## MnFeGaO₄ (Imma), at a temperature of 300 K
r2SCAN+U results
ω at 50% κph accumulation: 67 cm-1
ω at 90% κph accumulation: 165 cm-1

## Y₂GeO₅ (P2₁/c), at a temperature of 600 K
r2SCAN results
ω at 50% κph accumulation: 60 cm-1
ω at 90% κph accumulation: 184 cm-1

## Sr₂ZnN₂ (I4/mmm), at a temperature of 600 K
r2SCAN results
ω at 50% κph accumulation: 75 cm-1
ω at 90% κph accumulation: 177 cm-1

## CdGa₄P₄S (R3m), at a temperature of 600 K
r2SCAN results
ω at 50% κph accumulation: 74 cm-1
ω at 90% κph accumulation: 127 cm-1

## Ca₃Ta₂O₈ (Cmce), at a temperature of 600 K
r2SCAN results
ω at 50% κph accumulation: 47 cm-1
ω at 90% κph accumulation: 175 cm-1

## Li2Nb2SeS3 (P3m1), at 600 K
r2SCAN results
ω at 50% κph accumulation: 121 cm-1
ω at 90% κph accumulation: 165 cm-1

## KZn₂(BO₃)Br₂ (R32), at a temperature of 300 K
r2SCAN results
ω at 50% κph accumulation: 49 cm-1
ω at 90% κph accumulation: 150 cm-1

## Ga₂VMoO₆ (C2/c), at a temperature of 600 K
r2SCAN+U results
ω at 50% κph accumulation: 63 cm-1
ω at 90% κph accumulation: 198 cm-1

## BaLaBiNiO₆ (P1), at a temperature of 300 K
r2SCAN+U results
ω at 50% κph accumulation: 45 cm-1
ω at 90% κph accumulation: 142 cm-1

## NdCrS₃ (Pnma), at a temperature of 600 K
r2SCAN results
ω at 50% κph accumulation: 61 cm-1
ω at 90% κph accumulation: 184 cm-1

## pyrite-type PbO2 (Pa-3), at 300 K
r2SCAN results
ω at 50% κph accumulation: 71 cm-1
ω at 90% κph accumulation: 182 cm-1

## HfSe₂ (R3̄m), at a temperature of 300 K
r2SCAN+rVV10 results
ω at 50% κph accumulation: 35 cm-1
ω at 90% κph accumulation: 93 cm-1

## Ag2GaAlTe4 (I-4), at 300 K
r2SCAN+rVV10 results
ω at 50% κph accumulation: 20 cm-1
ω at 90% κph accumulation: 71 cm-1

## La₆CrGe₂S₁₄ (P1), at a temperature of 600 K
r2SCAN results
ω at 50% κph accumulation: 35 cm-1
ω at 90% κph accumulation: 69 cm-1

## MgZn2S3 (Imm2), at 300 K
r2SCAN results
ω at 50% κph accumulation: 46 cm-1
ω at 90% κph accumulation: 107 cm-1

## MnP-type PtGe (Pnma), at a temperature of 600 K
r2SCAN results
ω at 50% κph accumulation: 44 cm-1
ω at 90% κph accumulation: 103 cm-1

## PbAs₂O₆ (P3̄1m), at a temperature of 600 K
r2SCAN results
ω at 50% κph accumulation: 137 cm-1
ω at 90% κph accumulation: 390 cm-1

## Ba₂InO₃Br (P4/nmm), at a temperature of 300 K
r2SCAN results
ω at 50% κph accumulation: 48 cm-1
ω at 90% κph accumulation: 286 cm-1

## ThFeAsN (P4/nmm), at a temperature of 300 K
r2SCAN results
ω at 50% κph accumulation: 63 cm-1
ω at 90% κph accumulation: 386 cm-1

## K₂SiAs₂ (Ibam), at a temperature of 300 K
r2SCAN+rVV10 results
ω at 50% κph accumulation: 41 cm-1
ω at 90% κph accumulation: 169 cm-1

## AgGaSiSe₄ (I4̄), at a temperature of 300 K
r2SCAN+rVV10 results
ω at 50% κph accumulation: 26 cm-1
ω at 90% κph accumulation: 68 cm-1

## CaSbAsO6 (P-31c), at 600 K
r2SCAN results
ω at 50% κph accumulation: 85 cm-1
ω at 90% κph accumulation: 224 cm-1

## Sr₄SnTe₅ (I4), at a temperature of 300 K
r2SCAN+rVV10 results
ω at 50% κph accumulation: 40 cm-1
ω at 90% κph accumulation: 95 cm-1

## Ni7PtSi8 (P-1), at 300 K
r2SCAN results
ω at 50% κph accumulation: 60 cm-1
ω at 90% κph accumulation: 117 cm-1